## polar orthorhombic (Pca21) HfO₂ with Ba on 6.25% of the cation sites and compensating vacancies on 3.12% of the O sites, (001) thin film, in-plane biaxial strain +2%, one Hf₃₀Ba₂O₆₂ quasirandom supercell, homogeneous ferroelectric switching along the Pbcm path in which O²⁻ penetrates the cation planes
DFT-PBEsol results
remark: the same calculation in r2SCAN+rVV10 missed its lab check; real films switch at far lower fields
intrinsic coercive field from the path's steepest slope (forward): 17.3 MV/cm
intrinsic coercive field from the path's steepest slope (backward): 17.3 MV/cm

## H interstitial in amorphous In-Ga-Sn-Zn-O with atomic ratio In:Ga:Sn:Zn = 2:1:1:2, EF at the CBM, referenced to ½H₂
HSE06 (relaxed in HSE06) results
remark: a learned potential made the glass; not checked against measurements
standard deviation over sites of the formation energy (charge +1): 0.23 eV
standard deviation over sites of the formation energy (charge -1, counting only the hydride at -1): 0.29 eV

## S diffusion along the coincidence interface of Ir(111) with N-terminated wurtzite AlN(000-1), lattices matched 4:3 by surface cells, in-plane rotation 30°, AlN lattice strained to fit by 1% and 1%
RPBE results
remark: the same calculation in r2SCAN missed its lab check; an idealized interface
activation energy including any defect formation (along [-101]): 1.35 eV
activation energy including any defect formation (along [1-21]): 1.35 eV
activation energy in the easiest direction minus the bulk's: -1.27 eV
activation energy in the easiest direction minus the bulk's, plus the segregation energy: -3.43 eV

## cubic yttrium sesquioxide (No. 206), point defect Cu_{Y}, charge +1, spin 1/2, on the Y site with 6 O at a mean 2.28 Å, about C1 symmetry, nucleus: O with 3 Y at 2.27 to 2.37 Å, with the most spin
r²SCAN on HSE06 geometries results
quadrupole coupling eQVzz/h of ¹⁷O: -13.1 MHz
net spin on the atom (in its Voronoi cell): 0.752 electrons